Computed values

## cubic ordered Mg0.75Zn0.25S (Pm-3m)
DFT (PBEsol) results
bulk modulus K: 83 GPa

## monoclinic Cd2 S3 Se3 Zn4 (Cm)
Stillinger-Weber (force field) results
bulk modulus K: 73 GPa